Simulation summary

compound & symmetry & theory & result \\
\hline
Pt$_{4}$AuZn & P4/mmm, tetragonal & DFT (r2SCAN) & Zn-site V$_{zz}$ -2.82 ×10²¹ V/m²; Zn-site field-gradient asymmetry parameter 0.00; size of the Zn NMR quadrupolar coupling C$_{Q}$ 8.32 MHz; highest-frequency Zn NQR line 2.50 MHz \\
Ti$_{3}$NSe$_{3}$ & P2$_{1}$/m, monoclinic & DFT (r2SCAN) & N-site V$_{zz}$ -1.02 ×10²¹ V/m²; N-site field-gradient asymmetry parameter 0.44; size of the N NMR quadrupolar coupling C$_{Q}$ 0.505 MHz; highest-frequency N NQR line 0.434 MHz \\